{"formula": "wurtzite GaN", "sg": "P63mc", "case": "Be on Ga's site next to Ca on Ga's site, charge -1, spin 1/2, about C1 symmetry, nucleus: Be with 4 N at 1.79 to 1.81 Å, part of the defect, 1.8 Å from the atom with the most spin", "xc": "HSE06", "isotropic ⁹Be hyperfine coupling a [MHz]": 4.60, "axial ⁹Be hyperfine coupling b (A∥ = a + 2b) [MHz]": -1.03, "quadrupole coupling eQVzz/h of ⁹Be [MHz]": 0.37, "field-gradient asymmetry η": 0.44, "net spin on the atom (in its Voronoi cell) [electrons]": -0.008, "net s spin on the atom (in its PAW sphere) [electrons]": -0.003}
{"formula": "β-gallium oxide", "case": "Mg–Be defect pair (Mg_Ga–Be_Ga), charge -1, spin 1/2, on the Ga site with 4 O at a mean 1.84 Å and the Ga site with 6 O at a mean 2.00 Å, about C1 symmetry, nucleus: Be with 4 O at 1.63 to 1.73 Å, part of the defect, 1.73 Å from the atom with the most spin", "xc": "PBEsol on HSE06 geometries", "isotropic ⁹Be hyperfine coupling a [MHz]": 2.69, "axial ⁹Be hyperfine coupling b (A∥ = a + 2b) [MHz]": -0.82, "quadrupole coupling eQVzz/h of ⁹Be [MHz]": 0.56, "net spin on the atom (in its Voronoi cell) [electrons]": -0.006}